Computed values

With HSE06+D3(BJ), we obtain for Pb substituting for Te in hexagonal GaTe (space group P63/mmc) (1 in 16) (remark: doubtful) a substitutional energy of 2.56 eV.

With r²SCAN+D3(BJ), we obtain for B substituting for C (site 3 of 4) in ZrTi5C6 (space group P4/mmm) (1 in 24) a substitutional energy of 1.68 eV.

Calculations on Na substituting for Al in Ta3Al2C (space group P4132) (1 in 8) with PBEsol yield a substitutional energy of 3.20 eV.

Calculations on Hf-site Ru (Ru$_{\mathrm{Hf}}$) (4-fold site) in Hf$_3$Si$_2$ (space group P4/mbm) (1 out of 24) with r2SCAN yield a substitutional energy of 0.42 eV.